Computed values

| Crystal | Case | Functional | Remark | Result |
|---|---|---|---|---|
| CaF2(111) | reaction CaI* + F* + HI(g) → CaI2* + HF(g) at a top Ca atom (originally bonded to 7 F), 1.52 nm² cell | rev-vdW-DF2//r2SCAN+rVV10 | not checked against measurements; a state may be metastable | ΔE of ligand uptake 0.14 eV |
| the reaction 3 MoO2Br2(g) + (CH3)3CNH2(g) → MoN(s) + 2 MoOBr3(g) + 4 CO(g) + 11/2 H2(g) | - | rev-vdW-DF2 | this method missed its lab check, putting depositions too far uphill | electronic energy of reaction 8.63 eV; Gibbs free energy change at 200 °C for gaseous reactants and products each at 1 bar 2.33 eV; Gibbs free energy change at 300 °C for gaseous reactants and products each at 1 bar 1.29 eV; Gibbs free energy change at 400 °C for gaseous reactants and products each at 1 bar 0.24 eV |